Computed values

PW91 run on MoP [P3m1, no. 156], neutral antisite P on the Mo sublattice, supercell size: 36 atoms finished: density of states within about 0.4 eV of the Fermi energy = 0.423 states/eV per atom
DFT-r2SCAN run on Ti2GeSi3 [P2, no. 3], Bi replacing Ge (site 1 of 2), 1/6 substitution finished: density of states within about 0.4 eV of the Fermi energy = 0.328 states/eV per atom
DFT-r2SCAN run on Ta2W3Ge2Si8 [Fmm2, no. 42], Bi replacing Ge, 16.7% Bi-doped finished: density of states within about 0.4 eV of the Fermi energy = 0.239 states/eV per atom
DFT-PBEsol run on Ta6CN2 [P312, no. 149], neutral N vacancy (site 2 of 2), supercell size: 27 atoms finished: density of states within about 0.4 eV of the Fermi energy = 0.383 states/eV per atom
DFT (LDA) run on TaV4Cr [F-43m, no. 216] finished: density of states within about 0.4 eV of the Fermi energy = 0.772 states/eV per atom
rev-vdW-DF2 run on TiMoS4 [P-6m2], neutral Mo-on-S antisite (next to 3 Mo), 24-atom cell finished: density of states within about 0.4 eV of the Fermi energy = 0.516 states/eV per atom
rSCAN run on AlBNP [Pmm2], C substituting for N, 25% C finished: density of states within about 0.4 eV of the Fermi energy = 0.122 states/eV per atom
DFT-PBE run on Au [R-3m, no. 166] finished: density of states within about 0.4 eV of the Fermi energy = 0.293 states/eV per atom, unscreened plasma energy averaged over polarisation directions = 9.015 eV, ħω_p,ab = 9.015 eV, intraband plasma frequency ωp (E ∥ c) = 9.015 eV, mean ρ0 × λ over crystal directions = 8.419 10⁻¹⁶ Ω m², in-plane ρλ product = 8.411 10⁻¹⁶ Ω m²; vs measured: Au (Fm-3m): plasma energy 9 eV (approximate, Drude plasma energy), plasma energy 8.6 eV (Drude model), plasma energy 8.6 eV (Drude fit to optical data)
DFT-PBE run on CoNiRuSi6 [Imm2, no. 44] finished: density of states within about 0.4 eV of the Fermi energy = 0.361 states/eV per atom
DFT (LDA) run on Ta2TiMoS8 [Pmm2, no. 25], neutral antisite Mo on the Ta sublattice (site 2 of 2), supercell size: 24 atoms finished: density of states within about 0.4 eV of the Fermi energy = 0.599 states/eV per atom
PBE+D3(BJ) run on monoclinic NbTe2, Ta replacing Nb (site 1 of 2), 1/9 substitution finished: density of states within about 0.4 eV of the Fermi energy = 0.407 states/eV per atom
DFT-r2SCAN run on PtAgIrAu3 [P4mm, no. 99] finished: density of states within about 0.4 eV of the Fermi energy = 0.656 states/eV per atom
DFT-r2SCAN run on ScAgSn [P31m, no. 157], neutral antisite Sc on the Sn sublattice (next to 6 Ag and 3 Sc), supercell size: 27 atoms finished: density of states within about 0.4 eV of the Fermi energy = 0.501 states/eV per atom
DFT-PBEsol run on Bi2Se [I41/amd, no. 141] finished: density of states within about 0.4 eV of the Fermi energy = 0.337 states/eV per atom
DFT-r2SCAN run on rutile WO2 finished: density of states within about 0.4 eV of the Fermi energy = 0.305 states/eV per atom, highest Γ-point phonon frequency of the simulation cell = 726.7 cm-1
r2SCAN+rVV10 run on HfZrS3Te [P3m1, no. 156], neutral Zr vacancy, supercell size: 24 atoms finished: density of states within about 0.4 eV of the Fermi energy = 0.181 states/eV per atom
MS2 run on WRuO4 [Cmmm, no. 65] finished: density of states within about 0.4 eV of the Fermi energy = 0.381 states/eV per atom
DFT-PBE run on In2PSb [R3m], Sn substituting for In (next to 1 P and 3 Sb), 25% Sn finished: density of states within about 0.4 eV of the Fermi energy = 0.311 states/eV per atom
DFT-PBE run on SrPtAs [P63/mmc, no. 194], Ca replacing Sr, 25% Ca-doped (remark: doubtful) finished: density of states within about 0.4 eV of the Fermi energy = 0.557 states/eV per atom
DFT-r2SCAN run on TiMoS2Te2 [P3m1, no. 156] finished: density of states within about 0.4 eV of the Fermi energy = 0.360 states/eV per atom
vdW-DF-cx run on WAl4 [P1, no. 1], Si replacing Al (site 7 of 7), 1/24 substitution (remark: doubtful) finished: density of states within about 0.4 eV of the Fermi energy = 0.238 states/eV per atom
DFT-PBEsol run on Ti6CN5 [P-1, no. 2], B replacing N (site 1 of 3), 1/10 substitution finished: density of states within about 0.4 eV of the Fermi energy = 0.351 states/eV per atom
DFT-r2SCAN run on LaIrSi3 [I4mm] finished: density of states within about 0.4 eV of the Fermi energy = 0.291 states/eV per atom
DFT-PBEsol run on TaNb2C3 [P-3m1, no. 164], Mo replacing Nb, 1/8 substitution finished: density of states within about 0.4 eV of the Fermi energy = 0.343 states/eV per atom
DFT-r2SCAN run on TaWCo6 [P-6m2], Pt substituting for Co (site 1 of 2), 16.7% Pt finished: density of states within about 0.4 eV of the Fermi energy = 0.557 states/eV per atom, spin polarization P close to the Fermi level = -10.28 %, net spin magnetisation per cell = 3.017 Bohr magnetons, largest on-site spin moment = 0.931 Bohr magnetons
DFT-r2SCAN run on AuCuSnBi [P3m1, no. 156] finished: density of states within about 0.4 eV of the Fermi energy = 0.384 states/eV per atom
DFT-PBEsol run on Ni2SeS [P3m1] finished: density of states within about 0.4 eV of the Fermi energy = 0.685 states/eV per atom
DFT-r2SCAN run on HfZrCN [P3m1] finished: density of states within about 0.4 eV of the Fermi energy = 0.290 states/eV per atom
r2SCAN+D3(BJ) run on Nb2MoWS4Se4 [Pm] finished: density of states within about 0.4 eV of the Fermi energy = 0.452 states/eV per atom, mixing enthalpy with respect to Pm NbWS2Se2 and Pm NbMoS2Se2 = 3.910 meV/atom
DFT-r2SCAN run on La2Pd2Cd [P4/mbm, no. 127] finished: density of states within about 0.4 eV of the Fermi energy = 0.611 states/eV per atom
rev-vdW-DF2 run on WC [R3m] finished: density of states within about 0.4 eV of the Fermi energy = 0.409 states/eV per atom
DFT-PBEsol run on TaNb2N3 [Cm, no. 8], C replacing N (next to 3 Nb and 3 Ta), 1/18 substitution (remark: doubtful) finished: density of states within about 0.4 eV of the Fermi energy = 0.175 states/eV per atom